DFT results

CsCd<sub>4</sub>Bi<sub>3</sub> [P4/mmm] by DFT (PBEsol) => DOS within ~0.2 eV of E<sub>F</sub> 0.208 states/eV per atom
tetrafluoroethylene [P2<sub>1</sub>/c], at a pressure of 6 GPa by BLYP+D3(BJ) => atomic volume 10 Å³/atom